First-principles data

* Pd3NiS4 in P42/m, neutral V_Pd (site 1 of 2), 32 atoms/cell: optPBE-vdW theoretical E_gap (HOMO-LUMO) 0.000 eV
* Ba4BiI5 in Immm, neutral V_Ba (6-fold site), 30 atoms/cell: DFT-r2SCAN net magnetic moment of the simulation cell (spin only) 2 Bohr magnetons, maximum atom-resolved spin moment 0.593 Bohr magnetons